Bi2SeS2 in Pnma / r2SCAN+rVV10 / formation energy: -0.43 eV per atom